When Cr₂Pd₉Sb (#123) is calculated with r2SCAN + spin-orbit coupling, the magnetocrystalline anisotropy constant is -0.53 MJ/m³ and the magneto-crystalline anisotropy energy E_MCA is -0.30 meV per magnetic atom.

We ran r2SCAN + spin-orbit coupling on CuMn4O8 (C2/m) and found that its magnetocrystalline anisotropy constant is 1.31 MJ/m³, its magneto-crystalline anisotropy energy E_MCA is 0.25 meV per magnetic atom, its magnetic anisotropy field H_K is 3.3 T, its κ (magnetic hardness) is 1.29 and its upper bound on (BH)_max is 197 kJ/m³.

We ran r2SCAN + spin-orbit coupling on Ni₃Pt₄Sb (#139) and found that its magnetocrystalline anisotropy constant is -6.48 MJ/m³ and its magneto-crystalline anisotropy energy E_MCA is -1.5 meV per magnetic atom.

When Co₄NiPt₃ (#71) is calculated with r2SCAN + spin-orbit coupling, the magnetocrystalline anisotropy constant is 0.32 MJ/m³, the magneto-crystalline anisotropy energy E_MCA is 0.040 meV per magnetic atom, the magnetic anisotropy field H_K is 0.71 T, the κ (magnetic hardness) is 0.56 and the upper bound on (BH)_max is 249 kJ/m³.

When CoPdGe₂ (#26) is calculated with r2SCAN + spin-orbit coupling, the magnetocrystalline anisotropy constant is 0.043 MJ/m³ and the magneto-crystalline anisotropy energy E_MCA is 0.016 meV per magnetic atom.

We ran r2SCAN + spin-orbit coupling on Zr₃TiZn₄ (#123) and found that its magnetocrystalline anisotropy constant is -0.014 MJ/m³ and its magneto-crystalline anisotropy energy E_MCA is -0.013 meV per magnetic atom.

We ran r2SCAN + spin-orbit coupling on IrPd5 (Cmmm) and found that its magnetocrystalline anisotropy constant is 1.44 MJ/m³, its magneto-crystalline anisotropy energy E_MCA is 0.80 meV per magnetic atom, its magnetic anisotropy field H_K is 14 T and its κ (magnetic hardness) is 5.28.

When C₇H₁₁MnN₂O₄P (#4) is calculated with r2SCAN + spin-orbit coupling, the magnetocrystalline anisotropy constant is 0.024 MJ/m³ and the magneto-crystalline anisotropy energy E_MCA is 0.036 meV per magnetic atom.